At the transition-state theory on r2SCAN-D4//PBE0-D3(BJ) level, the gas-phase reaction MoO2Br2 + H2 → MoO2HBr + HBr (remark: not checked against measurements) shows a log10(k_obs/s⁻¹) under pseudo-first-order conditions, 100 Pa co-reactant, 200 °C of -12.0, a log10(k_obs/s⁻¹) under pseudo-first-order conditions, 100 Pa co-reactant, 300 °C of -9.1 and a log10(k_obs/s⁻¹) under pseudo-first-order conditions, 100 Pa co-reactant, 400 °C of -7.2.

According to LC-ωPBE-D3(BJ)/SMD//B3LYP-D4, the reaction in which peroxyacetic acid oxidizes the Ge–Si bond of Ge(OSiH3)3-SiH3, a molecular model of SiGe underneath its native oxide, in water (multistep oxidation in 1 M etchant with 3 extra explicit solvent waters) (remark: this method missed its lab check; ωB97M-V's barriers for Ge and SiGe are far above those from measured etch rates) has a ΔG‡(25 °C, largest rise from reactants or any earlier minimum) of 89.9 kJ/mol and a log10 of the per-bond transition state theory rate in s⁻¹ at 25 °C in 1 M etchant of -3.0.

At the r2SCAN+rVV10 level, monoclinic (P21/c) ZrO2 with Ce on 12.5% of the cation sites, with the dopants filling adjacent cation planes in turn, normal to the polar phase's c axis (stress-free, Zr28Ce4O64 cell) (remark: not checked against measurements) shows a B_H of 144 GPa and an isotropic aggregate shear modulus, (G_V + G_R)/2 of 83 GPa.

According to ωB97M-V//ωB97X-D3(BJ), the reaction IrCl3Br⁺(g) → IrCl2Br⁺(g) + Cl(g) (remark: not checked against measurements; a ground state's spin is unsure) has a 0 K dissociation energy of 2.41 eV.

According to transition-state theory on RPBE//r2SCAN+rVV10, the reaction O-H* + O-SiH2(NHtBu)* → (O)2SiH2* + tBuNH2 (later ligand exchange; following O-H* + SiH2(NHtBu)2 → O-SiH2(NHtBu)* + tBuNH2; the grafted Si is bonded to one O of the surface) on hydroxylated α-Al2O3(0001), with 15.3 bridging OH per nm² (1.37 nm² cell) (remark: r2SCAN+rVV10 missed its lab check on barriers; a higher saddle may lie on the way) has a log10 of the rate coefficient for crossing the barrier, in s⁻¹, at 100 °C of -0.2, a log10 of the rate coefficient for crossing the barrier, in s⁻¹, at 200 °C of 2.4, a log10 of the rate coefficient for crossing the barrier, in s⁻¹, at 300 °C of 4.1 and a log10 of the rate coefficient for crossing the barrier, in s⁻¹, at 400 °C of 5.3.

At the LAK on r2SCAN geometries level, a Zn atom (bonded to 4 O at 1.91 to 2.04 Å) in amorphous In-Ga-Zn oxide (In:Ga:Zn = 4:2:3) (defect-free, quenched sample 5) (remark: such values missed their lab check; a learned potential made the glass) shows a C_Q(⁶⁷Zn) of -18.8 MHz.

At the DD-PBE0 level, N occupying the oxygen site in underdense a-InGaZnO4 (ρ = 5.24 g cm⁻³) (site: O, original bonds: O–Ga 1.81 Å, O–Ga 1.86 Å, O–Zn 2.00 Å) (remark: a learned potential made the glass; not checked against measurements, and a related check on crystals missed; one site in one model) shows an energy of the oxygen vacancy filling reaction with half a molecule of N2 (defect charge 0 unfilled and -1 filled, Fermi level at the conduction band minimum, negative if favoured) of 0.46 eV and an energy of the oxygen vacancy filling reaction with half a molecule of N2 (defect charge +2 unfilled and -1 filled, Fermi level at the conduction band minimum, negative if favoured) of -1.72 eV.

At the PBEsol + Landauer transport level, sulfur substituted for silicon at the (011) twin boundary in MnP-structured NiSi (solute coverage of 3.01 nm⁻²) (remark: the same calculation in r2SCAN missed its lab check on pure metals' clean boundaries; may not be converged) shows an additional specific resistance due to the solute of 0.18 fΩ m², a specific resistance (resistance × area) of 1.96 fΩ m², an electron reflection coefficient R (mean) of 52.7 % and a ballistic Landauer conductance per unit area of 0.2694 ×10¹⁵ S/m².

According to RPBE//r2SCAN+rVV10, the reaction C5H14NSi* + H2O → SiMe3(NMe2) + OH* at a full inhibitor layer of (dimethylamino)trimethylsilane (bound by SiMe3(NMe2) → SiC5H14N* + ½ H2; 2.0 per nm²) on clean W(110) surface (surface cell area 1.48 nm²) (remark: r2SCAN+rVV10 missed its lab check on layers' densities and losses) has a transition-state energy relative to the adsorbed state of 0.51 eV, a TS energy relative to separated reactants of 0.87 eV, a final-state energy with products adsorbed, relative to reactants at infinite separation of -0.27 eV, a ΔE_rxn (separated reactants → separated products) of -1.22 eV, a ΔE_rxn (separated reactants → separated products, surface annealed) of -1.47 eV and a ΔE_des (gaseous product) of -0.95 eV.

At the DD-r2SCAN level, Au(Si) in 4H-carborundum [P63mc, no. 186] (Si(h) site, total magnetization 2 μ_B (q = +1) and 3 μ_B (q = 0)) (remark: such values missed their lab check) shows a reorganisation energy λ for q = +1, starting at the q = 0 equilibrium geometry of 0.22 eV, an electron–phonon coupling strength (Huang–Rhys factor) in charge state +1, from the geometry of charge state 0 of 3.2, an effective phonon energy ħΩ in charge state +1, along the +1/0 configuration coordinate of 54 meV, a reorganisation energy λ for q = 0, starting at the q = +1 equilibrium geometry of 0.24 eV, an electron–phonon coupling strength (Huang–Rhys factor) in charge state 0, from the geometry of charge state +1 of 3.3 and an effective phonon energy ħΩ in charge state 0, along the +1/0 configuration coordinate of 58 meV.

According to r2SCAN+rVV10, TaCl5 adsorbed on bare TiN(100) (coverage 0.86 per nm², intact) has a surface deformation energy of 1.01 eV, a distortion energy of the adsorbate, E_dist,ads of 2.17 eV, an interaction energy of the deformed adsorbate and surface of -7.81 eV, an E_ads,nl (nonlocal dispersion part of the adsorption energy) of -0.77 eV, a change in zero-point energy upon adsorption of 0.03 eV and a maximum adsorbate vibrational wavenumber (harmonic approximation) of 347 1/cm.

According to scalar-relativistic r2SCAN, a pair of neutral Ga and Tl atoms in vacuum (lowest electronic state found, unrestricted calculation) has a net number of unpaired electrons at 1.5 Å of 2, a net number of unpaired electrons at 1.6 Å of 2, a net number of unpaired electrons at 1.8 Å of 2, a net number of unpaired electrons at 2 Å of 2, a net number of unpaired electrons at 2.2 Å of 2 and a net number of unpaired electrons at 2.4 Å of 2.

According to r2SCAN-D4/SMD//B3LYP-D4 with 12 explicit outer waters, [MoOF3(OH)(H2O)]⁻ + HF = [MoOF4(H2O)]⁻ + H2O (aqueous) (remark: not checked against measurements, and ωB97M-V/SMD's mean absolute error on binding constants is 1.8 log units) has a log_10 K (25 °C) of 3.6.

According to r²SCAN, Mn on Zn's site at the intrinsic stacking fault on (111) in ZnTe [F-43m] (charge 0) has a net atomic charge of Mn from Bader analysis, site nearest the fault plane of 0.97 e, a distance between manganese and its closest atom, for Mn on the site nearest the fault plane of 2.717 angstrom, a net atomic charge of Mn from Bader analysis, far from the fault of 0.97 e, a nearest-neighbor distance of Mn far from the fault of 2.711 angstrom and a defect relaxation volume away from the fault, in the bulk-like region of 6.1 Å³.

At the rev-vdW-DF2 level, CH3Cl adsorbed on Si-terminated tetragonal WSi2(112) shows a longest C–H bond in the adsorbed species of 1.10 angstrom and a C–Cl bond length in the adsorbate of 1.80 angstrom.

At the transition-state theory on HSE06-D3(BJ)//r2SCAN+rVV10 level, bis(ethylcyclopentadienyl)ruthenium adsorbed on a full inhibitor layer of aniline (bound by aniline + OH* → C6H6N* + H2O; 2.7 per nm²), less one molecule per cell, on amorphous TiO2 with 4.1×10¹⁴ OH/cm² (surface cell area 1.46 nm²) (remark: not checked against measurements; one patch of a glass that a learned potential made; with estimated vibrations) shows an E_a(molecular desorption, 250 °C) in the Arrhenius rate law of 1.17 eV, a common logarithm of k_des in s⁻¹ for the molecularly adsorbed species leaving intact at 150 °C of 4.3, a common logarithm of k_des in s⁻¹ for the molecularly adsorbed species leaving intact at 250 °C of 7.0 and a common logarithm of k_des in s⁻¹ for the molecularly adsorbed species leaving intact at 350 °C of 8.8.